We ran r2SCAN+U on Ba3Fe4O9 (Im-3) and found that its net magnetization μ₀M with unconstrained spin directions is 0.00 T and its EFM − E_min (minimum over collinear and non-collinear orders) is 260 meV per magnetic atom. We ran r2SCAN+rVV10 on CeCoFe3Ge (P3m1) and found that its atomic volume is 15.2 Å^3/atom. We ran DFT (r2SCAN) on the (010) surface of C2Ca (P2/m) and found that its surface energy γ is 0.57 J/m². We ran DFT (r2SCAN) on In2O5Ru (C2/m) and found that its maximum local magnetic moment is 1.08 μB, its saturation magnetisation μ_0M_s is 0.00 T and its energy of the lowest non-ferromagnetic order relative to the ferromagnetic state is -34 meV per magnetic atom. When AgAsLi2S4 (I-4) is calculated with DFT (r2SCAN), the bulk modulus K is 38 GPa. When Cs2NbRbSe4 (Cmc21) is calculated with HSEsol, the formation energy from the elements is -1.25 eV/atom. When MgFe4P2 (Pnnm) is calculated with DFT (r2SCAN), the bulk modulus K is 125 GPa. We ran DFT (r2SCAN) on FeLa2Ni9 (Immm) and found that its elastic shear modulus is 58 GPa and its Young's modulus (Y) is 154 GPa.